First-principles data

Q: What does r2SCAN give for Bi2YInO6 (space group Pc)?
A: The median optical transition energy is 6.739 eV and the alloy formation enthalpy from the Pna21 parent compounds BiInO$_{3}$ and BiYO$_{3}$ is 5.081 meV per atom.

Q: What does r2SCAN give for Pd$_{2}$RbCs$_{3}$Se$_{4}$ (space group Cm, monoclinic)?
A: The polycrystalline shear wave velocity is 1.467 km/s and the Debye temperature from elastic wave velocities is 154.2 K.

Task: estimate the PBEsol result for a neutral P interstitial in PbBPO5 (space group P3121) (24-atom cell, from the pure elements).
Answer: energy of formation 4.20 eV

Task: estimate the r2SCAN result for substitutional S on the Se site (site 1 of 2) in AgLa$_{5}$Se$_{8}$ (space group I$\bar{4}$, tetragonal) (1 in every 16 substituted).
Answer: lattice constant a 9.032 angstrom, lattice parameter c 9.128 angstrom, mean dopant-site bond length (CN = 9) 3.191 angstrom and ΔV$_{atom}$/V$_{atom}$ -0.376 %

Task: estimate the optPBE-vdW result for AlCuNiZr(11$\bar{2}$0) (space group P$\bar{6}$m2, hexagonal) (4.1 Å thick layer) (remark: doubtful: it includes the strain energy of another functional's geometry).
Answer: γ$_{surf}$ 1.81 J/m2

Task: estimate the r2SCAN+D3(BJ) result for substitutional Ge on the Te site in hexagonal GaTe (1 in every 16 substituted).
Answer: energy of substitution 1.90 eV

Task: estimate the PBEsol result for a neutral Rh antisite on the Ir site in PtRhIr$_{2}$ (space group P4/mmm, tetragonal) (supercell of 32 atoms).
Answer: electronic density of states near the Fermi level (within about 0.4 eV) 1.296 states/eV per atom

Task: estimate the r2SCAN result for a neutral Ba vacancy (11-fold site) in VBa$_{2}$S$_{4}$ (space group P2$_{1}$/m, monoclinic) (28-atom cell, μ$_{i}$ = μ$_{i}$(pure element)).
Answer: energy of formation 4.71 eV

Q: What does HSE06 give for Ga substituting for Ge in Ti3Ir2Ge3 (space group P-62m) (1 in 9)?
A: The energy of substitution is 0.11 eV.

Task: estimate the r2SCAN result for substitutional Lu on the Ta site (6-fold site) in epsilon-TaN (space group P$\bar{6}$2m, hexagonal) (1 in every 18 substituted).
Answer: electronic density of states near the Fermi level (within about 0.4 eV) 0.122 states/eV per atom

Task: estimate the HSE06 result for CaKBrI$_{2}$(010) (space group P2$_{1}$/m, monoclinic) (4.6 Å thick layer).
Answer: γ$_{surf}$ 0.12 J/m2

Q: What does PBEsol give for Bi substituting for Mn in Cd2MnHgTe4 (space group Pmm2) (1 in 4)?
A: The energy of substitution is 0.80 eV.

Q: What does r2SCAN give for substitutional Pd on the Ni site in NiFe$_{2}$Hf$_{3}$ (space group P4/mmm, tetragonal) (1 in every 4 substituted)?
A: The energy of substitution is -0.30 eV.

Task: estimate the rVV10 result for TeS (space group C2, monoclinic) (remark: doubtful: it relaxed to a cell whose proportions differ from the given one's by over 8%).
Answer: isotropic shear modulus μ (Hill approximation) 12.18 GPa, Hill Young's modulus E$_{H}$ 31.22 GPa, enthalpy of mixing ΔH$_{mix}$ with respect to pure P3221 sulfur and P3221 tellurium 14.02 meV per atom and Poisson's ratio (Voigt–Reuss–Hill average) 0.282

Task: estimate the N12 result for IrLaMgSi$_{2}$(100) (space group I$\bar{4}$m2, tetragonal) (6.2 Å thick layer).
Answer: work function φ 3.49 eV

Q: What does PBEsol give for a (010)-oriented film of TaCr$_{2}$MnO$_{8}$ (roughly 10 angstroms thick, using the ordered phase's crystallographic axes, outermost oxygen atoms replaced by sulfur) (remark: doubtful: the cells may differ in a second way, such as a distortion that only some of them made, so their differences needn't come from the stated change)?
A: The minimum distance d$_{min}$ from a substitution site to any atom in the rest of the slab is 2.509 angstrom.

Q: What does r2SCAN give for Sn substituting for Sb (site 2 of 4) in CdGa4Sb4Se (space group Cm) (1 in 12)?
A: The energy of substitution is 0.88 eV.

Q: What does r2SCAN give for the (110) surface of Nb5W3 (space group P4/mmm) (4.5 Å film)?
A: The avg. NN distance r$_{NN}$ is 2.623 angstrom, the slab thickness between the outermost nuclei is 2.268 angstrom and the minimum nearest-neighbour distance is 2.617 angstrom.

Task: estimate the HSE12 result for a (001)-oriented film of ScTbGe (thickness ≈ 8 Å, Y substituted for the outermost Tb).
Answer: electronic density of states near the Fermi level (within about 0.2 eV) 0.803 states/eV per atom

Q: What does HSE06 give for the (100) surface of CuGa2AsSe2 (space group Cmc21) (11.9 Å film)?
A: The γ$_{surf}$ is 0.24 J/m2.

Task: estimate the PBEsol result for Pd$_{3}$RhSc$_{4}$(110) (space group P4/mmm, tetragonal) (11.3 Å thick layer) (remark: doubtful).
Answer: electronic density of states near the Fermi level (within about 0.2 eV) 0.640 states/eV per atom

Task: estimate the r2SCAN result for PdAgSn4 (space group P4/mmm).
Answer: electronic density of states near the Fermi level (within about 0.2 eV) 0.371 states/eV per atom

Task: estimate the HISS+SOC result for GaAuCa$_{2}$(110) (space group P4/mmm, tetragonal) (10.1 Å thick layer).
Answer: work function φ 2.96 eV

Task: estimate the PBEsol result for Mg$_{2}$SrP$_{2}$O$_{8}$(10$\bar{1}$1) (space group P$\bar{3}$, trigonal) (3.9 Å thick layer).
Answer: electron affinity 2.52 eV